First-principles data

Sr2HfBiO6 [P21/c], (010) surface, 8.9 Å film
functional: WC
remark: doubtful: a missing or small moment may come from starting with too little spin, or none
WF: 5.18 eV

NaBe2Zn2P3 [#12]
functional: PBEsol
E_mix (ref. NaBe4P3 and NaZn4P3, both R-3m): 67.87 meV/atom

FeCo2Ga [Fm-3m], Ge substituting for Ga, 1 in 8
functional: PBEsol+DMFT
largest long-lived d-shell local moment in the paramagnetic state: 2.595 Bohr magnetons
highest instantaneous on-site magnetic moment of the d electrons: 2.796 Bohr magnetons

RbCrCl3 [P-1], neutral Cr vacancy (4-fold site), 30-atom cell
functional: HISS
remark: not the ground state; doubtful
calculated max. energy gap near E_F: 3.039 eV

V5Mo4 [#139], (110) slab, film thickness 6.4 Å
functional: r2SCAN+D3(BJ)-ATM
electronic DOS in a window of about ±0.2 eV centered on the Fermi energy: 1.119 states/eV per atom

TiPd2Zn3 [#99]
functional: LDA
electronic DOS in a window of about ±0.2 eV centered on the Fermi energy: 0.733 states/eV per atom
highest spin magnetic moment among all atomic sites: 0.001 Bohr magnetons

Hf12ZrAl3 [#123], v_Hf[0] (site 4 of 5), 32-site supercell
functional: SCAN+rVV10
electronic DOS in a window of about ±0.4 eV centered on the Fermi energy: 0.975 states/eV per atom

ZrNiAl-type LaPdSn, (10-10) slab, film thickness 6.6 Å
functional: HSE06
remark: doubtful: it includes the strain energy of another functional's geometry
E_surf: 1.13 J/m²

BeHg3Te2S2 [#35]
functional: PBEsol
mean nearest-neighbor distance d_NN(S): 2.096 Å

K3Na2I5 [#71], (010) slab, film thickness 3.4 Å
functional: r2SCAN
ionization potential: 5.94 eV

Ni6Cu7Al [#38], Au_Ni (site 6 of 6), doped with 8.33% gold
functional: r2SCAN
electronic DOS in a window of about ±0.4 eV centered on the Fermi energy: 0.762 states/eV per atom
spin polarization P close to the Fermi level: -43.54 %
net spin magnetization integrated over the cell: 3.934 Bohr magnetons
highest spin magnetic moment among all atomic sites: 0.583 Bohr magnetons

CsRb2MgBr5 [#71], Ca_Rb, substituted fraction x = 1/8
functional: HLE17
remark: doubtful
net spin magnetization integrated over the cell: 0.252 Bohr magnetons
highest spin magnetic moment among all atomic sites: 0.037 Bohr magnetons

TlMnAlF6 [#149], S_F, substituted fraction x = 1/18
functional: PBEsol
net spin magnetization integrated over the cell: 14 Bohr magnetons
highest spin magnetic moment among all atomic sites: 4.338 Bohr magnetons

YGa2Sb [#123], H_i[0], 32-site supercell
functional: LDA
electronic DOS in a window of about ±0.4 eV centered on the Fermi energy: 0.368 states/eV per atom

VMo [#221], (110) slab, film thickness 6.4 Å
functional: HISS+SOC
electronic DOS in a window of about ±0.2 eV centered on the Fermi energy: 0.719 states/eV per atom

Pt2Te3 [#167]
functional: r2SCAN
electronic DOS in a window of about ±0.4 eV centered on the Fermi energy: 0.464 states/eV per atom